DFT results

PdPtSb [P4/nmm] | DFT (r2SCAN) | hyperbolic window width 0.00 eV | average imaginary part of the interband relative permittivity (800–2500 nm) 30
YbPuO4 [R-3m] | r2SCAN+U | average Bader volume per Yb atom 11.9 Å^3 | average Bader volume per Pu atom 13.9 Å^3 | average Bader volume per O atom 12.1 Å^3
Ge3Ni12Ti [P4/mmm] | DFT (r2SCAN) | V/N 11 Å^3/atom
Ba2BiGePd6 [C2/m] | DFT (r2SCAN) | D(E_F) 0.42 per eV per atom
La12Ni5Sn [Immm] | DFT (r2SCAN) | V/N 29 Å^3/atom
C2H8AsNO6 [P2_1/c] | r2SCAN+rVV10 | formation energy from the elements -0.9 eV per atom
Nb4O12Sr3 [Im-3] | DFT (r2SCAN) | absolute value of eQV_zz/h at the niobium nucleus 30.1 MHz | highest NQR transition frequency for Nb 5.01 MHz | principal component of the electric field gradient at the oxygen site -0.81 ×10²¹ V/m² | EFG asymmetry parameter η at the O site 0.29 | absolute value of eQV_zz/h at the oxygen nucleus 0.503 MHz | highest NQR transition frequency for O 0.148 MHz
C10H12BrNO3S [P2_1] | r2SCAN+rVV10 | conduction-band effective mass 13.00 m₀